ordered Zr0.25Ti0.75Se2 (space group P-4m2) | LDA | calculated band gap 0.0 eV
SnGe3 (space group R3m), +2% biaxial strain in the (11-20) plane | LDA | calculated band gap 0.0 eV
Si2N2O (space group Cmc21), -2.4% biaxial strain in the (010) plane | GGA-PBE | calculated band gap 5.3 eV
Sb2RuAlO6 (space group C2/m) | MS2 | calculated band gap 0.0 eV
ZrWMo2N4 (space group P-3m1), -2.4% biaxial strain in the (0001) plane | GGA-PBE | calculated band gap 0.0 eV
ordered InGa0.5Al0.5O3 (space group R3), -3% (0001) biaxial strain | HSE06@PBE | calculated band gap 4.0 eV
La2NClI2 (space group P-4m2) | PW91 | calculated band gap 0.9 eV
ordered Zn0.25Cd0.75S (space group Cm), +3% axial strain in the [001] direction | PBE+D3(BJ) | calculated band gap 1.4 eV
TlCaBr3 (space group Pm-3m) | GW (G0W0 from LDA) | calculated band gap 5.1 eV
In2GeSnO7 (space group Cm) | r²SCAN | calculated band gap 2.1 eV
ZrTiS4 (space group P-4m2), at 4 GPa | LDA | calculated band gap 0.0 eV
TiGeO4 (space group P-4m2) | GGA-PBE | calculated band gap 2.0 eV